{"compound": "first activated complex in the rupture of the Al-P bond of the AlP model cluster AlCl2(H2O)-PH2 by H2O in aqueous medium", "system": "3 further explicit waters, in pure water, hydrolysis; at this point: H transfer", "method": "ωB97M-V/SMD//B3LYP-D4", "Al(central)–P(leaving) Wiberg index": 0.71, "IAO charge on the central Al atom [e]": 1.05, "IAO charge on the leaving P [e]": -0.06}
{"compound": "amorphous In-Ga-Zn oxide (In:Ga:Zn = 2:3:1)", "system": "Ga atom (bonded to 4 O; 2.40 Å from the defect) at an O vacancy (charge +2; the missing O was bonded to 1 In, 2 Ga and 1 Zn; nearest metals In at 2.0 Å, Ga at 2.0 Å, Zn at 2.2 Å, Ga at 2.4 Å and Ga at 3.4 Å)", "method": "LAK on r2SCAN geometries", "remark": "such values missed their lab check; a learned potential made the glass; includes a lasting rearrangement of the glass; the sign means little, as η is near 1", "⁷¹Ga quadrupolar coupling constant C_Q [MHz]": -10.6}
{"compound": "N(CH3)2* release from Mo((CH3)3CN)2(N(CH3)2)2* to form Mo((CH3)3CN)2(N(CH3)2)* on Mo(110) bearing a coadsorbed B layer of 24.0 atoms per nm²", "system": "cell cross-section 1.75 nm^2", "method": "harmonic transition-state theory on r2SCAN+rVV10//rev-vdW-DF2", "remark": "the same calculation in rev-vdW-DF2 missed its lab check on clean surfaces' barriers; the search may have missed a lower arrangement of the layer; may be too fast, as any rise to the separated fragments isn't counted", "log10 k_fwd (s⁻¹) at 200 °C": 9.6, "log10 k_fwd (s⁻¹) at 300 °C": 10.3, "log10 k_fwd (s⁻¹) at 400 °C": 10.7}
{"compound": "cubic scandium(III) oxide", "system": "K on the Sc site (K_Sc), site 8a, first shell 6 × O at 2.12 Å on average, μi = μi(elemental)", "method": "r2SCAN with HSE06 band edges", "remark": "not converged with the cell's size; not checked against measurements", "defect formation energy E^f for a mid-gap Fermi level [eV]": 7.36, "stable charge state q at midgap EF [e]": -2}
{"compound": "gallium(III) phosphide", "system": "Mn hopping between interstitial positions, path: the lowest for long-range travel, charge +2", "method": "PBEsol", "remark": "not checked against measurements", "migration energy [eV]": 0.92, "activation volume for migration (positive when the barrier increases with pressure) [Å^3]": 4.3, "∂Em/∂ε_biax in the (001) plane, tensile strain positive [meV/%]": -25, "smallest signed change in migration barrier per unit tensile strain over all orientations, uniaxial stress along [110] [meV/%]": -19, "maximum strain derivative of the migration barrier over orientations, uniaxial stress along [110] (tensile strain positive) [meV/%]": -6}
{"compound": "amorphous Ga-Zn oxide (Ga:Zn = 5:1)", "system": "O atom (bonded to 3 Ga at 1.87 to 1.98 Å), defect-free, quenched sample 6", "method": "HSE06 on r2SCAN geometries", "remark": "such values missed their lab check; a learned potential made the glass", "C_Q(¹⁷O) [MHz]": 4.59}
{"compound": "rutile stannic oxide", "system": "In on the Sn site neighboring N on the O site (In_Sn–N_O), charge +3, spin 1/2, about C1 symmetry, nucleus: O with 1 N at 1.36 Å and 2 Sn at 2.24 Å, 1.36 Å from the atom with the most spin", "method": "HSE06", "a_iso(¹⁷O) [MHz]": -8.31, "A_dip(¹⁷O) (A∥ = A_iso + 2A_dip) [MHz]": -16.3, "eQV_zz/h at the ¹⁷O nucleus [MHz]": -12.4, "asymmetry parameter η": 0.80, "N↑ − N↓ in the atom's Voronoi cell [electrons]": 0.088, "atomic s spin population ρs (PAW sphere) [electrons]": 0.001}
{"compound": "zinc(II) oxide", "system": "Os on the Zn site (Os_Zn), charge +3, spin 1/2, about Cs symmetry, nucleus: Zn with 3 O at 1.89 to 1.97 Å, 3.11 Å from the atom with the most spin", "method": "HSE06", "quadrupole coupling constant of ⁶⁷Zn [MHz]": 52.7, "asymmetry parameter η": 0.29, "N↑ − N↓ in the atom's Voronoi cell [electrons]": 0.009, "atomic s spin population ρs (PAW sphere) [electrons]": 0.003, "l = 1 component of the spin population in the atom's PAW sphere [electrons]": 0.003, "d contribution to the site's PAW-sphere spin magnetisation [electrons]": 0.003}
{"compound": "ordered Hf0.5Zr0.5O2", "space_group": "#7", "system": "Sr on the Hf site neighboring W on the Hf site (Sr_Hf–W_Hf), polar orthorhombic phase, Hf and Zr in alternate (001) planes, charge -2, spin 1, about C1 symmetry, nucleus: Zr with 7 O at 2.04 to 2.25 Å, 3.43 Å from the atom with the most spin", "method": "PBEsol on HSE06 geometries", "remark": "hardly checked against measurements for such a metal; the isotropic part is numerically unsure by about 3 MHz; the isotropic part lacks core polarization", "isotropic hyperfine parameter a for zirconium-91 [MHz]": -6.71}
{"compound": "product complex for the gas-phase ligand-exchange reaction MoBr4 + AlI3 → MoBr3I + AlBrI2", "system": "S = 1", "method": "ωB97M-V//ωB97X-D3(BJ)", "remark": "not checked against measurements", "enthalpy relative to the separated reactants at 298 K [kJ/mol]": -80.7}
{"compound": "Si2N2O", "space_group": "Cmc21", "system": "Cr on Si's site, charge -2, spin 2, about C1 symmetry, nucleus: Si with 1 O at 1.63 Å and 3 N at 1.64 to 1.74 Å, 3.04 Å from the atom with the most spin", "method": "HSE06", "remark": "the isotropic part lacks core polarization", "eigenvalue of A(²⁹Si) closest to zero [MHz]": -7.39, "intermediate-magnitude principal value of the ²⁹Si hyperfine tensor [MHz]": -7.95, "silicon-29 hyperfine interaction along the principal axis of strongest coupling [MHz]": -9.51}
{"compound": "bilayer of H-MoSTe (S-Mo-Te from the bottom) on H-MoSTe (Te-Mo-S from the bottom) in AbA BcB stacking", "system": "stacking listed bottom to top, anions in uppercase", "method": "LDA", "remark": "not checked against measurements; rough, as the gap is nearly or fully closed", "interlayer spacing d (between the facing atomic planes) [angstrom]": 2.778, "potential step ΔV (upper minus lower vacuum) [mV]": -120.1, "rigid-layer shear mode frequency [cm-1]": 20.7, "rigid-layer breathing mode frequency [cm-1]": 33.4, "splitting between the two highest valence bands at K [meV]": 120, "⟨φ⟩_top − ⟨φ⟩_bottom (layer averages of the electrostatic potential at the atoms) [mV]": -117.7}